First-principles data

When Co4 Ni4 Pt1 [I4/mmm] is calculated with DFT-PBEsol, the volume is 10.9 Å³ per atom.